DFT results

[LAK on r2SCAN geometries] amorphous indium-gallium oxide (1:2 In:Ga), O atom (bonded to 1 In and 2 Ga; 2.98 Å from the defect) at interstitial H (charge -1; as H on metal; nearest metals Ga at 1.6 Å, In at 2.1 Å, Ga at 2.8 Å, Ga at 2.8 Å and Ga at 2.8 Å) (remark: such values missed their lab check; a learned potential made the glass; usually not the lowest form at this charge): ¹⁷O QCC (C_Q) = 5.22 MHz
[r2SCAN] non-crystalline InGaZnO₄ formed by cooling at 3 kelvin per picosecond, O atom (bonded to 3 Ga; 3.29 Å from the defect) at an O vacancy with one H 3.6 Å away (charge -1; as H on metal; the missing O was bonded to 2 In and 1 Zn; the metals nearest to the vacant site are Zn at 1.4 Å, Ga at 1.5 Å, In at 2.4 Å, Zn at 2.9 Å and Zn at 3.5 Å) (remark: such values missed their lab check; a learned potential made the glass; metals trap two of the electrons, and in HSE06 such forms are almost never as stable as charge +1): ¹⁷O QCC (C_Q) = 4.99 MHz, quadrupolar asymmetry = 0.37
[r2SCAN] amorphous InGaZnO_x (In/Ga/Zn molar ratio 1/3/2), O atom (bonded to 3 Ga; 3.88 Å from the defect) at interstitial H (charge +1; as a hydroxyl; nearest metals Zn at 2.3 Å, Ga at 2.3 Å, Zn at 2.8 Å, Ga at 2.9 Å and Ga at 3.0 Å) (remark: such values missed their lab check; a learned potential made the glass; includes a lasting rearrangement of the glass): ¹⁷O QCC (C_Q) = 4.63 MHz, quadrupolar asymmetry = 0.49
[r2SCAN] amorphous gallium-zinc oxide (5:1 Ga:Zn), O atom (bonded to 3 Ga; 3.75 Å from the defect) at interstitial H (charge +1; as a hydroxyl; nearest metals Ga at 2.4 Å, Ga at 2.4 Å, Ga at 2.6 Å, Zn at 2.7 Å and Zn at 3.1 Å) (remark: such values missed their lab check; a learned potential made the glass): ¹⁷O QCC (C_Q) = 5.65 MHz, quadrupolar asymmetry = 0.89
[HSE06 on r2SCAN geometries] amorphous indium-gallium oxide (1:5 In:Ga), O atom (bonded to 3 Ga; 1.73 Å from the defect) at interstitial H (charge +1; as a hydroxyl; nearest metals Ga at 2.3 Å, In at 2.4 Å, Ga at 2.5 Å, In at 2.7 Å and Ga at 2.8 Å) (remark: such values missed their lab check; a learned potential made the glass): ¹⁷O QCC (C_Q) = 5.67 MHz
[r2SCAN] amorphous indium-zinc oxide (2:1 In:Zn), O atom (bonded to 2 In and 1 Zn; to 2 In and 2 Zn without the defect; 2.95 Å from the defect) at an O vacancy holding two H (charge +2; as one H on metal and a hydroxyl; the missing O was bonded to 3 In and 1 Zn; nearest metals In at 2.1 Å, In at 2.1 Å, In at 2.6 Å, Zn at 2.9 Å and In at 3.2 Å) (remark: such values missed their lab check; a learned potential made the glass): ¹⁷O QCC (C_Q) = 5.69 MHz, quadrupolar asymmetry = 0.79
[HSE06 on r2SCAN geometries] amorphous indium-zinc oxide (1:5 In:Zn), O atom (bonded to 4 Zn; 2.01 Å from the defect) at interstitial H (charge +1; as a hydroxyl; nearest metals In at 2.5 Å, Zn at 2.5 Å, Zn at 2.6 Å, Zn at 2.8 Å and Zn at 2.8 Å) (remark: such values missed their lab check; a learned potential made the glass; includes a lasting rearrangement of the glass): ¹⁷O QCC (C_Q) = -2.28 MHz
[LAK on r2SCAN geometries] amorphous In-Ga-Zn oxide (In:Ga:Zn = 1:1:2), O atom (bonded to 1 In and 3 Zn; 3.26 Å from the defect) at an O vacancy with one H 3.1 Å away (charge -1; as H on metal; the missing O was bonded to 1 In, 1 Ga and 2 Zn; the metals nearest to the vacant site are In at 1.7 Å, In at 2.1 Å, Zn at 2.2 Å, Ga at 2.7 Å and Zn at 3.2 Å) (remark: such values missed their lab check; a learned potential made the glass; metals trap two of the electrons, and in HSE06 such forms are almost never as stable as charge +1; includes a lasting rearrangement of the glass): ¹⁷O QCC (C_Q) = -0.90 MHz
[LAK on r2SCAN geometries] amorphous indium-zinc oxide (1:3 In:Zn), O atom (bonded to 2 In and 2 Zn; to 1 In and 3 Zn without the defect; 2.99 Å from the defect) at interstitial H (charge +1; as a hydroxyl; nearest metals Zn at 2.3 Å, Zn at 2.5 Å, In at 2.6 Å, In at 2.9 Å and Zn at 2.9 Å) (remark: such values missed their lab check; a learned potential made the glass; includes a lasting rearrangement of the glass): ¹⁷O QCC (C_Q) = -1.53 MHz
[r2SCAN] amorphous indium-zinc oxide (1:2 In:Zn), O atom (bonded to 3 In; 3.61 Å from the defect) at an O vacancy holding one H (charge +1; as H on metal; the missing O was bonded to 2 In and 2 Zn; nearest metals Zn at 2.0 Å, In at 2.1 Å, Zn at 2.1 Å, In at 2.5 Å and Zn at 2.9 Å) (remark: such values missed their lab check; a learned potential made the glass): ¹⁷O QCC (C_Q) = 5.01 MHz, quadrupolar asymmetry = 0.18
[LAK on r2SCAN geometries] amorphous InGaZnO_x (In/Ga/Zn molar ratio 3/2/1), O atom (bonded to 4 In; 3.22 Å from the defect) at an O vacancy holding one H (charge -1; as H on metal; the missing O was bonded to 2 In, 1 Ga and 1 Zn; nearest metals Ga at 2.1 Å, In at 2.1 Å, Zn at 2.5 Å, In at 2.5 Å and In at 3.6 Å) (remark: such values missed their lab check; a learned potential made the glass; metals trap two of the electrons, and in HSE06 such forms are almost never as stable as charge +1; includes a lasting rearrangement of the glass): ¹⁷O QCC (C_Q) = 2.22 MHz
[HSE06 on r2SCAN geometries] amorphous InGaZnO_x (In/Ga/Zn molar ratio 5/1/6), O atom (bonded to 2 In and 1 Zn; 3.20 Å from the defect) at interstitial H (charge -1; as a hydroxyl; nearest metals Zn at 2.4 Å, In at 2.4 Å, Zn at 2.4 Å, In at 2.5 Å and Zn at 2.9 Å) (remark: such values missed their lab check; a learned potential made the glass; the structure isn't a minimum in HSE06; it may ionize in a larger cell; metals trap two of the electrons, and in HSE06 such forms are almost never as stable as charge +1): ¹⁷O QCC (C_Q) = 4.83 MHz
[r2SCAN] amorphous gallium-zinc oxide (1:1 Ga:Zn), O atom (bonded to 1 Ga and 2 Zn; 2.92 Å from the defect) at an O vacancy holding one H (charge +1; as H on metal; the missing O was bonded to 2 Ga and 1 Zn; nearest metals Zn at 1.9 Å, Ga at 2.0 Å, Ga at 3.1 Å, Zn at 3.3 Å and Zn at 3.5 Å) (remark: such values missed their lab check; a learned potential made the glass): ¹⁷O QCC (C_Q) = 4.05 MHz, quadrupolar asymmetry = 0.44
[r2SCAN] amorphous InGaZnO_x (In/Ga/Zn molar ratio 2/3/1), O atom (of a hydroxyl; neighbours Ga at 1.88 Å (which has 4 O), In at 2.17 Å (5 O); H at 0.983 Å; 0.98 Å from the defect) at an O vacancy holding two H (charge +2; as one H on metal and a hydroxyl; the missing O was bonded to 1 In and 2 Ga; nearest metals Ga at 1.9 Å, In at 1.9 Å, Ga at 3.1 Å, Ga at 3.2 Å and Ga at 3.6 Å) (remark: such values missed their lab check; a learned potential made the glass; includes a lasting rearrangement of the glass): ¹⁷O QCC (C_Q) = 7.32 MHz, quadrupolar asymmetry = 0.56
[LAK on r2SCAN geometries] amorphous InGaZnO_x (In/Ga/Zn molar ratio 1/3/6), O atom (bonded to 2 Ga and 2 Zn; 2.59 Å from the defect) at an O vacancy with one H 4.0 Å away (charge -1; as H on metal; the missing O was bonded to 2 Ga and 2 Zn; the metals nearest to the vacant site are Ga at 1.3 Å, Zn at 1.8 Å, Zn at 2.0 Å, Zn at 3.1 Å and Ga at 3.6 Å) (remark: such values missed their lab check; a learned potential made the glass; metals trap two of the electrons, and in HSE06 such forms are almost never as stable as charge +1; includes a lasting rearrangement of the glass): ¹⁷O QCC (C_Q) = 3.99 MHz
[LAK on r2SCAN geometries] amorphous Ga-Zn oxide (Ga:Zn = 2:1), O atom (bonded to 3 Ga; 3.99 Å from the defect) at interstitial H (charge -1; as a hydroxyl; nearest metals Ga at 2.2 Å, Ga at 2.2 Å, Zn at 2.4 Å, Ga at 2.9 Å and Ga at 3.1 Å) (remark: such values missed their lab check; a learned potential made the glass; metals trap two of the electrons): ¹⁷O QCC (C_Q) = 5.77 MHz